Calculated properties

- alpha-gallium mononitride, Mn_Ga-Zn_Ga associate, charge -1, spin 2, about Cs symmetry, nucleus: Ga with 4 N at 1.92 to 1.95 Å, 3.2 Å from the atom with the most spin, mean of 2 alike: r2SCAN on HSE06 geometries (remark: the isotropic part lacks core polarization; in a test radical the isotropic part was over 25% off the all-electron value) isotropic ⁶⁹Ga hyperfine coupling a 15.1 MHz, axial ⁶⁹Ga hyperfine coupling b (A∥ = a + 2b) 0.91 MHz
- β-gallia [C2/m], Mg_Ga-Ga_i associate, charge +1, spin 1/2, on the Ga site with 6 O at a mean 2.00 Å, about C1 symmetry, nucleus: Ga with 4 O at 1.82 to 2.02 Å and 1 Ga at 2.48 Å, part of the defect, 2.48 Å from the atom with the most spin: DD-PBE0 on HSE06 geometries (remark: this charge is never the stable one; the isotropic part lacks core polarization) isotropic ⁶⁹Ga hyperfine coupling a 753 MHz, axial ⁶⁹Ga hyperfine coupling b (A∥ = a + 2b) 48.2 MHz